First-principles data

Crystal, Space group, Functional, Result
BaPb2IF5, P4/nmm, r2SCAN+rVV10, theoretical density 7.21 g/cm³; formation energy ΔEcp relative to the most competing phases -43 meV per atom; atomisation energy per atom 4.47 eV/atom
CsNiF4, P4/mbm, r2SCAN+U, V/N 15.8 A^3/atom